r²SCAN predicts that ThPu2N4 (Cmcm, no. 63) has a magnetic moment of 1.14 μB per atom.
r2SCAN+rVV10 shifted to the HSE06 gap gives zirconium trisulfide (Cmcm, no. 63) a refractive index at long wavelengths of 2.69, an electronic permittivity of 7.26, a refractive index at 589 nm of 2.94, a birefringence at long wavelengths of 0.217, a birefringence at 589 nm of 0.366 and an onset of direct absorption at 1 per μm of 2.40 eV.
r²SCAN gives MgCrB14 (Imma) a magnetic moment of 0.00 μB per atom.
r2SCAN+rVV10 gives C14H18Br2I2N2 (P-1) a hole mass (at 6° from [110]) of 3.8 m_e and a hole mass (at 3° from [101]) of 20 m_e.
r²SCAN predicts that Fr2NaHgF6 (Fm-3m, no. 225) has a magnetic moment of 0.10 μB per atom.
r²SCAN predicts that CsCuSnF6 (P312, no. 149) has a volume of 20.0 Å³ per atom.
r²SCAN gives Co8NiSi4B2 (I-42m) a site moments (Co) of 0.92 μB, a site moments (Ni) of 0.18 μB, a site moments (Si) of -0.04 μB and a site moments (B) of -0.04 μB.
r2SCAN+rVV10 shifted to the HSE06 gap predicts that Fr2Cu2TiTe4 (C222, no. 21) has a calculated onset above band gap of 0.46 eV, an onset of direct absorption at 10 per μm of 2.39 eV, a direct absorption at 589 nm of 2.1 per μm and an efficiency of an ideal solar cell 0.5 μm thick by direct absorption of 15.6 %.
r2SCAN+rVV10 gives Na3PrCl6 (R3, no. 146) (remark: 4f levels left out) an energy above hull of 54 meV/atom and a density of 2.65 g/cm³.
r2SCAN+rVV10 gives tantalum disulfide (R-3m, no. 166) a reflectance (450 nm) of 21 %, a reflectance (550 nm) of 44 %, a reflectance (633 nm) of 47 % and a reflectance (650 nm) of 47 %.
r2SCAN+rVV10 gives Ca3GdSb3 (Cc) a band centre from the valence band top (filled shells, Sb 5p) of -1.96 eV.
r²SCAN gives Pu2SeF4 (R-3m, no. 166) an effective density of valence states at 300 K of 8.5e+19 per cm³, a distance to the next valence band of its spin of 0.00 eV and a distance to the valence top of the other spin of 1.32 eV.
r2SCAN+U predicts that CrO(PO4) (P-1, no. 2) has a bulk modulus of 52 GPa.
r²SCAN predicts that Y2CoRhC (P4/mmm, no. 123) has a bulk modulus of 122 GPa.
r2SCAN+U+rVV10 predicts that KCuPuCl6 (P-1, no. 2) has a volume of 28.3 Å³ per atom.
r²SCAN predicts that Ti2Ni2Cu2InGa (P-4m2) has a mean Bader charge (Ti) of 1.36 e, a mean Bader charge (Ni) of -0.82 e, a mean Bader charge (Cu) of -0.51 e, a mean Bader charge (In) of -0.04 e and a mean Bader charge (Ga) of -0.01 e.